Simulation summary

* Li2WO4 [P212121]: HSE06 calculated band gap 4.04 eV [measured: Li2WO4 (R-3): optical gap 3.5 eV (indirect-transition Tauc fit, Kubelka-Munk Tauc plot)]